Calculated properties

Cu (Fm-3m, cubic), freestanding (111) thin film (t = 1.24 nm), 6 layers of atoms, upper face decorated with ordered nitrogen adatoms (9 nm⁻²), J ∥ [1-21], T = 300 K by r²SCAN (remark: not checked against measurements; the adsorbed layer is unstable against desorbing as molecules) -> Sharvin conductance per width GSh/W at a Fermi-level offset of -0.2 eV 13.8 G₀/nm, Sharvin conductance per width GSh/W at a Fermi-level offset of -0.1 eV 14.3 G₀/nm, Sharvin conductance per width GSh/W at a Fermi-level offset of +0.1 eV 12.7 G₀/nm, Sharvin conductance per width GSh/W at a Fermi-level offset of +0.2 eV 11.5 G₀/nm
Mo (Im-3m), free-standing 0.47 nm thick (100) film, 3 atomic layers, 300 K, current along [001] by PBEsol on rescaled r2SCAN geometries (remark: not checked against measurements) -> Sharvin conductance per width GSh/W at a Fermi-level offset of -0.2 eV 9.95 G₀/nm, Sharvin conductance per width GSh/W at a Fermi-level offset of -0.1 eV 10.3 G₀/nm, Sharvin conductance per width GSh/W at a Fermi-level offset of +0.1 eV 11.0 G₀/nm, Sharvin conductance per width GSh/W at a Fermi-level offset of +0.2 eV 12.1 G₀/nm